Formula	Space group	System	Method	Remark	Result
actinium iodide	P6_3/m	-	DFT-r2SCAN	-	volumetric mass density 5.835 g/cc; average nearest-neighbor distance 3.431 angstrom; unit-cell edge length a 8.996 angstrom; c 4.936 angstrom; average distance from the I site to its 3 nearest neighbors 3.476 angstrom
CaNb2O6	Pbcn	+1.5% biaxial strain in the (001) plane, other dimensions held	DFT (LDA)	doubtful	me* 8.49 m_0
NbW3Se8	Pmm2	-1% strain applied along the [100] axis	GFN1-xTB (tight binding)	-	DOS within ~0.4 eV of EF 0.304 states/eV per atom; energy relative to the unstrained structure 0.839 meV per atom; uniaxial stress σ (positive in tension) -1.552 GPa
FePtPdNi	R3m	-	LAK	-	computed band gap 0.00 eV
Ti3MoSi4	Pm	uniaxially strained by +3% along [010], zero transverse strain	DFT-PBE	-	DOS within ~0.2 eV of EF 0.699 states/eV per atom; energy relative to the unstrained structure 9.487 meV per atom; uniaxial stress σ (positive in tension) 6.692 GPa
Si3GeO8	R-3	+3% biaxial strain in the (0001) plane	DFT-PBEsol	-	computed band gap 2.01 eV
SnVS2Se2	-	sheet	DFT (LDA)	-	DOS within ~0.2 eV of EF 0.448 states/eV per atom; maximum site-projected spin moment 0.000 Bohr magnetons
TiAlB4	Pmmm	-	DFT-PBE	-	DOS within ~0.2 eV of EF 0.155 states/eV per atom
Hf3Si3N8	Pm	-	DFT-PBE	-	volumetric mass density 6.416 g/cc; average nearest-neighbor distance 1.833 angstrom; unit-cell edge length a 7.943 angstrom; cell parameter along the b axis 3.181 angstrom; c 8.334 angstrom; β (conventional cell) 115.9 degrees
NbMoCN	P3m1	-	DFT-r2SCAN	-	DOS within ~0.2 eV of EF 0.319 states/eV per atom; mean Fermi velocity ⟨vF⟩ 3.610 10⁵ m/s
ReSTe	-	2D sheet	DFT-PBE	-	enthalpy of formation -0.01 eV/atom
t-zirconium dioxide	-	+3.6% strain applied along the [110] axis	MACE-MPA-0 (machine-learned potential)	-	energy relative to the unstrained structure 17.72 meV per atom; uniaxial stress σ (positive in tension) 13.34 GPa